Calculated properties

According to PBEsol, Na₂Li₃F₅ (space group I4/mmm) (-1.5% biaxial strain parallel to (001)) has an E(ε) − E(0) of 1.809 meV/atom and a direction-averaged in-plane stress σip (positive for tension) of -1.929 GPa.
At the PBE level, YGaAl₂N₄ (space group P3m1) (uniaxially strained by -3% along [0001], zero transverse strain) shows an E(ε) − E(0) of 11.19 meV/atom and a σ_uniaxial (tensile > 0) of -9.284 GPa.
At the PBEsol level, Zn₂SnGeO₆ (space group C2/m) (+2% [001] uniaxial strain) shows an E(ε) − E(0) of 2.902 meV/atom and a σ_uniaxial (tensile > 0) of 4.309 GPa.
According to AM05, KLaNBr (space group R3m) ((112̄0) plane strained biaxially by +1.6%, remaining dimensions unchanged) has an E(ε) − E(0) of 3.747 meV/atom and a direction-averaged in-plane stress σip (positive for tension) of 1.421 GPa.
According to optB88-vdW, rhombohedral perovskite lanthanum aluminium oxide ((0001) plane strained biaxially by +1.6%, remaining dimensions unchanged) has an E(ε) − E(0) of 7.249 meV/atom and a direction-averaged in-plane stress σip (positive for tension) of 6.698 GPa.
At the PBE level, cubic perovskite potassium metaniobate ((001) plane strained biaxially by +2.25%, remaining dimensions unchanged) shows an E(ε) − E(0) of 17.50 meV/atom and a direction-averaged in-plane stress σip (positive for tension) of 8.936 GPa.
At the EAM (force field) level, Co₃Au (space group Pm3̄m) (uniaxially strained by +4.5% along [111], zero transverse strain) shows an E(ε) − E(0) of 20.60 meV/atom and a σ_uniaxial (tensile > 0) of 11.20 GPa.
According to SevenNet-l3i5 (machine-learned potential), Mg8S7Se (space group P3m1) (-0.5% uniaxial strain along [1-100]) has an E(ε) − E(0) of 0.099 meV/atom and a σ_uniaxial (tensile > 0) of -0.269 GPa.
According to PBE, SnWO5 (space group Pm) (-2.4% uniaxial strain along [001]) has an E(ε) − E(0) of 2.603 meV/atom and a σ_uniaxial (tensile > 0) of -2.229 GPa.
At the rigid-ion Morse (force field) level, TiGeO₄ (space group Cmmm) (+0.8% biaxial strain parallel to (001)) shows an E(ε) − E(0) of 1.750 meV/atom and a direction-averaged in-plane stress σip (positive for tension) of 3.482 GPa.
According to PBEsol, Ge₅Si (space group Imm2) (+1% biaxial strain parallel to (001)) has an E(ε) − E(0) of 1.758 meV/atom and a direction-averaged in-plane stress σip (positive for tension) of 1.292 GPa.
At the CHGNet 0.3.0 (machine-learned potential) level, Li₈VO₆ (space group R3̄) ((0001) plane strained biaxially by +2.25%, remaining dimensions unchanged) shows an E(ε) − E(0) of 5.462 meV/atom and a direction-averaged in-plane stress σip (positive for tension) of 4.294 GPa.
According to PET-OMAD-S (machine-learned potential), rhombohedral tetraaluminium tricarbide (space group R3̄m) (-1.5% biaxial strain parallel to (0001)) has an E(ε) − E(0) of 7.100 meV/atom and a direction-averaged in-plane stress σip (positive for tension) of -6.785 GPa.
At the r²SCAN level, dilithium metasilicate (space group Cmc2₁) ((001) plane strained biaxially by -3.6%, remaining dimensions unchanged) (remark: doubtful: two programs disagree under PBEsol) shows an E(ε) − E(0) of 20.26 meV/atom.
At the PBEsol level, In₃AlN₄ (space group Pm) (+2% [100] uniaxial strain) shows an E(ε) − E(0) of 3.732 meV/atom and a σ_uniaxial (tensile > 0) of 4.401 GPa.
At the EAM (force field) level, Co₂PtCu₄ (space group R3m) (-3.6% biaxial strain parallel to (0001)) shows an E(ε) − E(0) of 32.34 meV/atom and a direction-averaged in-plane stress σip (positive for tension) of -13.22 GPa.